## tetragonal BeHgSi2As4 (I-4, No. 82)
PBEsol results
remark: doubtful
mean electron mass: 0.27 electron masses

## CdScBi (P4/nmm)
r2SCAN results
density of states within about 0.2 eV of the Fermi level: 0.411 states/eV per atom